compound	space group	system	functional	remark	electron affinity (EA) [eV]	lab value
tetragonal Rb<sub>2</sub>CaH<sub>4</sub>(001) surface	I4/mmm	t<sub>film</sub> = 14.6 Å	DFT-LDA	-	1.52	-
GaAlPSb	P3m1	(11-20) surface, 4.1 Å film	r²SCAN	-	3.85	-
3R-WS2	R3m	sheet, 2 layers	PW91	doubtful	3.87	-
r-BN	R3m	isolated sheet, 5 layers thick	DFT-LDA	doubtful	1.92	BN (cubic, F-43m): electron affinity = -0.3 eV
GaSe	-	isolated sheet, in-plane strain ε<sub>xx</sub> = ε<sub>yy</sub> = +2%	GGA-PBEsol	-	4.14	-
rhombohedral TlGaSeTe	R3m	isolated sheet, 1-layer	DFT-LDA	doubtful	3.87	-
SrIn2P2	P63/mmc	(11-20) surface, 4.1 Å film	GGA-PBE	-	2.98	-
monoclinic SnGeTe<sub>2</sub>(010) surface	Cm	t<sub>film</sub> = 8.6 Å	r²SCAN	-	3.95	-
rhombohedral CdCl<sub>2</sub>	R-3m	isolated sheet, 1-layer	rSCAN	-	3.88	-
rhombohedral BiSbSe<sub>3</sub>	R3m	isolated sheet, 1-layer	PBE+D3(BJ)	doubtful	4.90	-
monoclinic Al<sub>5</sub>PAs<sub>4</sub>(010) surface	Cm	t<sub>film</sub> = 8.0 Å	PBEsol+D3	-	4.24	-
InGa3Se4	-	Zn substituting for In in a sheet, 1 in 4	HSE	doubtful	5.22	-
tetragonal Li<sub>2</sub>ClF(110) surface	P4/mmm	t<sub>film</sub> = 21.2 Å	r2SCAN+D3(BJ)	-	0.72	-
InSbTe2Se	-	sheet	GGA-PBEsol	doubtful	4.35	-
tetragonal ZrTiO<sub>4</sub>(100) surface	I-4m2	t<sub>film</sub> = 5.8 Å	HSE	-	3.45	-
baddeleyite-type TiO2	P21/c	(001) surface, 9.9 Å film	HSE	-	4.34	TiO2 (rutile, P42/mnm): electron affinity = 4 eV (single crystal, derived from Au barrier height, assuming effective mass 9 m0, Au Schottky barrier)
rhombohedral Y<sub>2</sub>ScAlN<sub>4</sub>(11-20) surface	R3m	t<sub>film</sub> = 6.5 Å	GGA-PBEsol	-	2.00	-
SnPt<sub>2</sub>S<sub>2</sub>Se<sub>4</sub>	-	isolated sheet	DFT-LDA	-	4.48	-
GeSiCSn	P3m1	(11-20) surface, 3.7 Å film	GGA-PBEsol	-	4.09	-
monoclinic ScCu<sub>3</sub>In<sub>2</sub>O<sub>6</sub>(010) surface	C2/m	t<sub>film</sub> = 14.8 Å	r2SCAN+D3(BJ)-ATM	-	3.43	-
WSSe	-	P-for-S substitution in a sheet, 1 out of 12	GGA-PBEsol	doubtful	5.58	-
In2Al2N3As	Cm	(010) surface, 5.3 Å film	GGA-PBEsol	-	4.55	-
wurtzite InP(10-10) surface	P6<sub>3</sub>mc	t<sub>film</sub> = 7.3 Å	GGA-PBE	-	4.04	InP (F-43m): electron affinity = 4.4 eV (approximate value)
trigonal GeSi<sub>5</sub>(11-20) surface	P3m1	H-terminated 5.8 Å slab	HSE06@PBE	-	3.06	-